Simulation summary

compound & case & method & remark & result \\
\hline
hydroxylated anatase TiO$_2$(001) surface (4.7 terminal OH/nm²) & Ti atom (in C4H13N2OTi; bonded to 2 N and O, and to 2 O of the surface) of the adsorbed product of the step O-Ti(NMe2)3* + H2O → O-Ti(NMe2)2(OH)* + HNMe2 (earlier: Ti(NMe2)4 binds at O-H and loses NMe2 as HNMe2), surface concentration Γ = 0.78 nm⁻² & PBEsol ΔSCF on r²SCAN+rVV10 geometries & not checked against measurements; the real surface's full reconstruction is left out; the product may have lower forms; less sure for a transition metal in a compound & core-level Ti 2p3/2 binding-energy shift (relative to Ti bonded to 4 N in gaseous Ti(NMe2)4) 1.14 eV \\
crystalline InGaZnO$_4$ (R3m) at a substitutional Sc doping level of 3.1×10²¹/cm³ (In-site fraction 25%) & host crystal with unmixed Ga and Zn layers at its undoped r2SCAN lattice constants, regularly spaced neutral dopants, without spin-orbit effects & HSE06 on r²SCAN geometries & not checked against measurements & no. of free carriers per dopant (host conduction or valence band) 0.00; computed energy gap of the pure host crystal 2.996 eV; computed HOMO–LUMO gap of the doped supercell over the sampled k-points 3.276 eV \\
diffusion of the Ti self-interstitial along the coincidence interface of C54 TiSi2(001) with two sheets of graphene & matched at 1:4 surface cells, rotated by 0.1°, graphene strained by -2.8% and -3.4%, with a the shortest axis and c the longest & RPBE+D4 & the same calculation in r2SCAN missed its lab check; an idealized interface; the defect's lowest form includes an antisite, and might come apart; its dispersion energy is unsure & ΔE$_{seg}$ (reference: same defect in bulk TiSi$_2$, negative = segregation favored) -3.86 eV \\
Ru(0001) with one in four surface atoms substituted by Pb & - & DFT-PBEsol & the added element's arrangement is assumed & WF 4.3 eV \\